Simulation summary

Q: What does r²SCAN+U give for PuInK₂O₆ in Fm3̄m, No. 225?
A: The electrons per atom (filled shells, K 3p) is 6.0, the band centre from the valence band top (filled shells, K 3p) is -11.32 eV, the electrons per atom (filled shells, In 5s) is 0.6, the band centre from the valence band top (filled shells, In 5s) is -5.37 eV, the electrons per atom (filled shells, In 5p) is 0.7 and the band centre from the valence band top (filled shells, In 5p) is -3.27 eV.